Simulation summary

With r²SCAN+rVV10, we obtain for tetragonal BaAg2GaTe4 (barium silver gallium telluride) (space group I-42m, #121) a Fermi-level DOS including spin-orbit effects of 0.42 per eV per atom. Calculations on orthorhombic Sr5Au2Ge2 (strontium gold germanide) (space group Cmce, #64) with DFT-HSE06 yield a calculated electronic band gap of 0.00 eV. Calculations on C16H19BrO3 (space group P-1) with r²SCAN+rVV10 yield an electron effective mass m_n* (density of states) of 12 m_e, a conduction band effective density of states N_c at room temperature of 1e+21 cm^-3, an energy of the next conduction band above the lowest one of 0.12 eV, a hole effective mass m_p* of 11 m_e, a valence band DOS mass of 11 m_e and a valence band effective density of states N_v at room temperature of 9.8e+20 cm^-3. Calculations on tetragonal Yb8Ge3Sb5 (space group I4/mmm, #139) with r²SCAN+rVV10 yield a net magnetization of 0.05 μB per atom. Calculations on triclinic C21H28N2O6 (space group P1, #1) with r²SCAN+rVV10 yield an energy above hull (E_hull) of 205 meV atom⁻¹, a cohesive energy of the solid of 4.70 eV per atom and a ρ of 1.39 g/cm³. With DFT-r2SCAN, we obtain for monoclinic TbKP4O12 (space group P2_1, #4) a bulk modulus divided by modulus of rigidity of 1.37, a longitudinal sound velocity of 5.53 km/s, a sound velocity v_T (shear mode) of 3.36 km/s, a mean acoustic wave velocity of 3.71 km/s, a characteristic Debye temperature Θ of 468 K and a minimal lattice thermal conductivity (k_min) of 1.2 W/m·K. With DFT-r2SCAN, we obtain for trigonal Sc4CSb2N (space group P-3m1, #164) a Fermi-level DOS including spin-orbit effects of 0.51 per eV per atom. Calculations on monoclinic intermetallic Mn2Pd3Au6 (space group C2/m, #12) with DFT-r2SCAN yield a Fermi-level DOS including spin-orbit effects of 0.33 per eV per atom. Calculations on orthorhombic BaSrSnGe (barium strontium tin germanide) (space group Amm2, #38) with DFT-r2SCAN yield an imaginary part of the dielectric constant due to interband transitions at 0.5 eV of 9.0, an imaginary part of the dielectric constant due to interband transitions at 0.75 eV of 15, an imaginary part of the dielectric constant due to interband transitions at 1 eV of 6.6, an imaginary part of the dielectric constant due to interband transitions at 1.25 eV of 5.2, an imaginary part of the dielectric constant due to interband transitions at 1.5 eV of 4.4 and an imaginary part of the dielectric constant due to interband transitions at 2 eV of 16. With r²SCAN+rVV10, we obtain for rhombohedral CuBa2O2Br (space group R-3m, #166) an E_f of -2.28 eV per atom. With r²SCAN+rVV10, we obtain for hexagonal Ni2AsSe2 (space group P6_3/mmc, #194) an average QTAIM atomic volume of Ni of 10.7 Å3, an average QTAIM atomic volume of As of 16.4 Å3 and an average QTAIM atomic volume of Se of 22.8 Å3. With DFT-r2SCAN, we obtain for hexagonal intermetallic Gd7Pt3 (space group P6_3mc, #186) a volume per atom of 27.6 Å³ per atom. With r²SCAN shifted to the HSE06 gap, we obtain for orthorhombic GaSnO4B (space group Pnma, #62) a direct-transition absorption onset at α = 1 × 10⁴ cm⁻¹ of 4.47 eV, a calculated blueshift of the absorption onset from the bandgap of 0.50 eV, a direct-transition absorption onset at α = 10 × 10⁴ cm⁻¹ of 4.50 eV, a direct optical absorption coefficient α at λ = 589 nm of 0.00 per μm and an ideal PCE at 0.5 μm absorber thickness (direct transitions only) of 0.0 %. With r²SCAN+rVV10, we obtain for monoclinic C4H20N4O6P2Zn (space group P2_1/c, #14) an average Bader charge of N of -1.14 e, an average Bader charge of H of 0.32 e, an average Bader charge of Zn of 1.31 e, an average Bader charge of C of -0.32 e, an average Bader charge of P of 3.41 e and an average Bader charge of O of -1.44 e. With DFT-HSE06, we obtain for C10H16ClNO4 (space group P21/m) a calculated electronic band gap of 5.20 eV. Calculations on monoclinic YCuSnSe3 (yttrium copper tin selenide) (space group P2_1/m, #11) with DFT-r2SCAN yield a conduction-band effective mass along b of 0.34 m_e, an electron m* at 13° relative to the a axis of 0.68 m_e and an electron effective mass along a direction 13° from the reciprocal axis c* of 1.2 m_e.